HSE gives GaMg2NaS4 (I-42m, tetragonal) a theoretical bandgap of 4.18 eV. HSE predicts that sodium orthogermanate (P-1, triclinic) has a theoretical bandgap of 4.66 eV. HSE gives CuRhS4 (P21/c) a theoretical bandgap of 0.00 eV. HSE predicts that lead fluoroberyllate (P21/m, monoclinic) has a theoretical bandgap of 6.59 eV. r²SCAN gives Hg3Sm (Pm-3m, cubic) (remark: 4f levels left out) a theoretical bandgap of 0.00 eV. r2SCAN+U predicts that LiZnFeF6 (P42nm) has a theoretical bandgap of 3.58 eV. HSE predicts that CaPb2Sb2 (R-3m, rhombohedral) has a theoretical bandgap of 0.00 eV. HSEsol predicts that AuBeCsS2 (Cmme, orthorhombic) has a theoretical bandgap of 1.88 eV. r²SCAN gives EuIrGa3 (I4mm) a theoretical bandgap of 0.00 eV. GW (G0W0@r2SCAN) gives O10Si3Ti2 (Fdd2, orthorhombic) a theoretical bandgap of 6.19 eV. HSE gives H6SSi2 (P42nm, tetragonal) a theoretical bandgap of 5.47 eV. r2SCAN+rVV10 predicts that MnThTe3 (Cmcm) has a theoretical bandgap of 0.37 eV.